DFT results

- Cu₄Si (I4/m), ε_[001] = +2.25%, uniaxial: r²SCAN+rVV10 calculated energy band gap 0.00 eV